Simulation summary

## scheelite-type potassium pertechnetate, start: r²SCAN
G0W0@r²SCAN results
minimum direct band gap E_g (G0W0 on r2SCAN): 6.35 eV
E_g,dir − E_g (G0W0 on r2SCAN): 0.00 eV

## Zr2Br6Cl (space group C2/m), start: r²SCAN
G0W0@r²SCAN results
minimum direct band gap E_g (G0W0 on r2SCAN): 1.81 eV
E_g,dir − E_g (G0W0 on r2SCAN): 0.13 eV

## Mg2(CN2)Cl2 (space group P-3m1)
G0W0@r²SCAN results
minimum direct band gap E_g (G0W0 on r2SCAN): 6.73 eV
E_g,dir − E_g (G0W0 on r2SCAN): 0.03 eV

## LiSrSF (space group P4/nmm)
G0W0@r²SCAN results
minimum direct band gap E_g (G0W0 on r2SCAN): 5.87 eV
E_g,dir − E_g (G0W0 on r2SCAN): 0.00 eV

## LiBaSb (space group Pnma), start: r²SCAN
G0W0@r²SCAN results
minimum direct band gap E_g (G0W0 on r2SCAN): 1.35 eV
E_g,dir − E_g (G0W0 on r2SCAN): 0.00 eV

## La3SbSe3 (space group Cc), start: r²SCAN
G0W0@r²SCAN results
minimum direct band gap E_g (G0W0 on r2SCAN): 1.55 eV
E_g,dir − E_g (G0W0 on r2SCAN): 0.05 eV

## LuScAl2O6 (space group Pmn21)
G0W0@r²SCAN results
minimum direct band gap E_g (G0W0 on r2SCAN): 8.08 eV
E_g,dir − E_g (G0W0 on r2SCAN): 0.14 eV

## NaGe2N3 (space group Cc), start: r²SCAN
G0W0@r²SCAN results
minimum direct band gap E_g (G0W0 on r2SCAN): 3.36 eV
E_g,dir − E_g (G0W0 on r2SCAN): 0.00 eV